Simulation summary

| Compound | Case | Theory | Remark | Result |
|---|---|---|---|---|
| amorphous InGaZnO4 | O atom (bonded to 1 In, 2 Ga and 1 Zn; 2.83 Å from the defect) at interstitial H (charge -1; as H on metal; nearest metals In at 1.9 Å, In at 1.9 Å, Ga at 2.8 Å, Ga at 2.8 Å and Zn at 3.2 Å) | LAK on r2SCAN geometries | such values missed their lab check; a learned potential made the glass; usually not the lowest form at this charge; includes a lasting rearrangement of the glass | ¹⁷O quadrupolar coupling constant C_Q -2.41 MHz |
| amorphous phase of In-Ga-Zn-O with 2:3:1 cation stoichiometry | O atom (neighbours Ga at 1.95 Å (which has 5 O), Zn at 1.99 Å (4 O), In at 2.13 Å (6 O); 3.48 Å from the defect) at an O vacancy (charge 0; the missing O was bonded to 1 In and 2 Ga; nearest metals In at 1.4 Å, Ga at 2.0 Å, Ga at 2.5 Å, Zn at 3.5 Å and Ga at 3.5 Å) | HSE06 on r2SCAN geometries | such values missed their lab check; a learned potential made the glass | ¹⁷O quadrupolar coupling constant C_Q -3.14 MHz; electric-field-gradient (EFG) asymmetry η 0.25 |
| amorphous phase of In-Ga-Zn-O with 2:1:1 cation stoichiometry | O atom (bonded to 3 In and 1 Ga; 3.38 Å from the defect) at an O vacancy holding two H (charge 0; as two H on metals; the missing O was bonded to 2 In and 2 Zn; nearest metals Zn at 2.0 Å, In at 2.1 Å, In at 2.2 Å, Zn at 2.5 Å and Zn at 3.4 Å) | HSE06 on r2SCAN geometries | such values missed their lab check; a learned potential made the glass | ¹⁷O quadrupolar coupling constant C_Q -3.71 MHz |
| amorphous phase of In-Ga-Zn-O with 2:1:2 cation stoichiometry | O atom (bonded to 1 In, 1 Ga and 3 Zn; 3.37 Å from the defect) at an O vacancy (charge 0; the missing O was bonded to 1 In and 2 Ga; nearest metals Ga at 1.2 Å, In at 1.9 Å, Ga at 2.1 Å, Ga at 3.3 Å and Zn at 3.4 Å) | DFT-r2SCAN | such values missed their lab check; a learned potential made the glass; it may ionize in a larger cell | ¹⁷O quadrupolar coupling constant C_Q -1.07 MHz; electric-field-gradient (EFG) asymmetry η 0.81 |
| amorphous In-Ga-Zn oxide (In:Ga:Zn = 4:2:3) | O atom (bonded to 1 In, 1 Ga and 2 Zn; 3.91 Å from the defect) at interstitial H (charge -1; as H on metal; nearest metals In at 1.8 Å, In at 2.0 Å, Ga at 2.8 Å, Zn at 3.3 Å and Zn at 3.4 Å) | LAK on r2SCAN geometries | such values missed their lab check; a learned potential made the glass; usually not the lowest form at this charge; includes a lasting rearrangement of the glass | ¹⁷O quadrupolar coupling constant C_Q -1.61 MHz |
| amorphous phase of In-Ga-Zn-O with 5:1:3 cation stoichiometry | O atom (bonded to 3 In; to 4 In without the defect; 2.72 Å from the defect) at an O vacancy (charge +2; the missing O was bonded to 3 In and 1 Zn; nearest metals In at 2.3 Å, In at 2.7 Å, Zn at 2.7 Å, In at 2.8 Å and In at 3.4 Å) | LAK on r2SCAN geometries | such values missed their lab check; a learned potential made the glass; includes a lasting rearrangement of the glass | ¹⁷O quadrupolar coupling constant C_Q 3.89 MHz |
| non-crystalline In$_{2}$O$_{3}$ | O atom (bonded to 4 In at 2.09 to 2.28 Å), defect-free, melt-quenched sample 1 | HSE06 on r2SCAN geometries | such values missed their lab check; a learned potential made the glass | ¹⁷O quadrupolar coupling constant C_Q 2.52 MHz |
| amorphous Ga2O3 | O atom (bonded to 3 Ga; 2.97 Å from the defect) at an O vacancy holding one H (charge -1; as H on metal; the missing O was bonded to 3 Ga; nearest metals Ga at 1.6 Å, Ga at 1.6 Å, Ga at 2.1 Å, Ga at 3.3 Å and Ga at 3.4 Å) | HSE06 on r2SCAN geometries | such values missed their lab check; a learned potential made the glass; metals trap two of the electrons, and in HSE06 such forms are almost never as stable as charge +1 | ¹⁷O quadrupolar coupling constant C_Q 5.89 MHz |
| amorphous phase of In-Ga-Zn-O with 1:3:2 cation stoichiometry | O atom (bonded to 1 In and 3 Zn; 3.31 Å from the defect) at an O vacancy (charge 0; the missing O was bonded to 2 In, 1 Ga and 1 Zn; nearest metals In at 1.4 Å, Ga at 1.6 Å, In at 2.5 Å, Zn at 2.6 Å and Ga at 3.7 Å) | DFT-r2SCAN | such values missed their lab check; a learned potential made the glass | ¹⁷O quadrupolar coupling constant C_Q -2.97 MHz; electric-field-gradient (EFG) asymmetry η 0.33 |
| amorphous phase of In-Ga-Zn-O with 1:2:1 cation stoichiometry | O atom (bonded to 1 In, 1 Ga and 1 Zn; 2.98 Å from the defect) at an O vacancy holding one H (charge -1; as H on metal; the missing O was bonded to 1 In, 2 Ga and 1 Zn; nearest metals Ga at 1.6 Å, In at 1.8 Å, Ga at 2.1 Å, Zn at 2.6 Å and Zn at 3.6 Å) | LAK on r2SCAN geometries | such values missed their lab check; a learned potential made the glass; metals trap two of the electrons, and in HSE06 such forms are almost never as stable as charge +1 | ¹⁷O quadrupolar coupling constant C_Q 4.48 MHz |
| amorphous In-Ga-Zn oxide (In:Ga:Zn = 3:1:1) | O atom (bonded to 2 In and 1 Ga; 3.89 Å from the defect) at an O vacancy holding two H (charge 0; as two H on metals; the missing O was bonded to 1 In and 3 Zn; nearest metals Zn at 1.9 Å, Zn at 2.1 Å, In at 2.1 Å, Zn at 2.8 Å and Zn at 3.3 Å) | DFT-r2SCAN | such values missed their lab check; a learned potential made the glass | ¹⁷O quadrupolar coupling constant C_Q -3.87 MHz; electric-field-gradient (EFG) asymmetry η 0.80 |
| amorphous phase of In-Ga-Zn-O with 3:1:2 cation stoichiometry | O atom (bonded to 2 In, 1 Ga and 1 Zn; 3.04 Å from the defect) at an O vacancy holding two H (charge +2; as one H on metal and a hydroxyl; the missing O was bonded to 2 In and 1 Ga; nearest metals In at 2.1 Å, In at 2.4 Å, Ga at 2.4 Å, Ga at 3.2 Å and Zn at 3.5 Å) | LAK on r2SCAN geometries | such values missed their lab check; a learned potential made the glass | ¹⁷O quadrupolar coupling constant C_Q -1.79 MHz |
| amorphous In-Ga-O with In:Ga = 1:1 | O atom (bonded to 3 Ga at 1.87 to 1.94 Å), defect-free, melt-quenched sample 4 | LAK on r2SCAN geometries | such values missed their lab check; a learned potential made the glass | ¹⁷O quadrupolar coupling constant C_Q 5.54 MHz |
| amorphous phase of In-Ga-Zn-O with 4:1:1 cation stoichiometry | O atom (bonded to 4 In; 2.72 Å from the defect) at an O vacancy holding one H (charge -1; as H on metal; the missing O was bonded to 3 In and 1 Zn; nearest metals Zn at 1.6 Å, In at 2.1 Å, In at 2.2 Å, In at 3.6 Å and In at 3.7 Å) | LAK on r2SCAN geometries | such values missed their lab check; a learned potential made the glass; it may ionize in a larger cell; metals trap two of the electrons, and in HSE06 such forms are almost never as stable as charge +1; includes a lasting rearrangement of the glass | ¹⁷O quadrupolar coupling constant C_Q 1.68 MHz |
| amorphous In-Ga-Zn oxide (In:Ga:Zn = 1:3:6) | O atom (bonded to 1 In and 3 Zn; 3.73 Å from the defect) at an O vacancy holding one H (charge +1; as H on metal; the missing O was bonded to 1 In, 1 Ga and 2 Zn; nearest metals Ga at 1.9 Å, Zn at 2.0 Å, Zn at 2.4 Å, In at 2.8 Å and Zn at 3.6 Å) | DFT-r2SCAN | such values missed their lab check; a learned potential made the glass | ¹⁷O quadrupolar coupling constant C_Q -2.59 MHz; electric-field-gradient (EFG) asymmetry η 0.45 |
| amorphous phase of In-Ga-Zn-O with 3:2:1 cation stoichiometry | O atom (bonded to 2 In and 1 Ga; 3.06 Å from the defect) at an O vacancy holding one H (charge -1; as H on metal; the missing O was bonded to 2 In and 2 Ga; nearest metals Ga at 2.0 Å, In at 2.1 Å, In at 2.2 Å, Ga at 2.2 Å and In at 3.5 Å) | LAK on r2SCAN geometries | such values missed their lab check; a learned potential made the glass; metals trap two of the electrons, and in HSE06 such forms are almost never as stable as charge +1 | ¹⁷O quadrupolar coupling constant C_Q 5.12 MHz |
| amorphous In-Ga-Zn oxide (In:Ga:Zn = 2:2:1) | O atom (bonded to 3 In at 2.06 to 2.18 Å), defect-free, quenched sample 5 | HSE06 on r2SCAN geometries | such values missed their lab check; a learned potential made the glass | ¹⁷O quadrupolar coupling constant C_Q 5.59 MHz |